Computed values

MACE-MPA-0 (machine-learned potential) run on Y2SH4 (R-3m) finished: lowest optical phonon at the zone centre (negative if imaginary) = 106.7 cm⁻¹
AM05 run on TiFeCoGa (F-43m) finished: lowest optical phonon at the zone centre (negative if imaginary) = 248.7 cm⁻¹